Simulation summary

formula, system, functional, remark, segregation energy relative to a substitutional site in bulk Cu (negative = favorable segregation) [eV]
Mg solute at a Σ17 [001](410) symmetric tilt GB in fcc Cu, "X_Cu substitutional at the GB, distance to GB plane 2.2 Å, one X atom per 0.79 nm²", r2SCAN meta-GGA, this method missed its lab check, -0.13